Formula & Case & Functional & Remark & Result \\
\hline
a shorted capacitor of polar (Pca21) Hf0.5Zr0.5O2 (001) between W(110) electrodes & 8 cation planes thick, ordered alloy, bcc W strained to fit the film, abrupt single-domain model, polarization counted from cubic fluorite, with Mg in place of all the outermost cations and 1 O removed for each outermost cation at its top interface, polarized toward the top interface & r2SCAN+rVV10 & not checked against measurements; the film became distorted at an interface & zero-field OOP polarization of the mid-film geometry (ref. cubic fluorite) 61.2 μC cm⁻²; dielectric displacement at the film centre 63.1 μC cm⁻²; out-of-plane strain at the film center relative to bulk with the same in-plane lattice parameters -0.2 %; mean out-of-plane polar cation–anion displacement δ$_z$ in the bulk crystal 0.29 Å \\
a shorted capacitor of polar (Pca21) Hf0.5Zr0.5O2 (111) between Pt(111) electrodes & 6 cation planes thick, ordered alloy, fcc Pt strained to fit the film, abrupt single-domain model, polarization counted from cubic fluorite, with Si in place of all the outermost cations at its top interface, polarized toward the top interface & r2SCAN+rVV10 & not checked against measurements; an electrode reconstructed & zero-field OOP polarization of the mid-film geometry (ref. cubic fluorite) 27.6 μC cm⁻²; out-of-plane strain at the film center relative to bulk with the same in-plane lattice parameters 0.1 % \\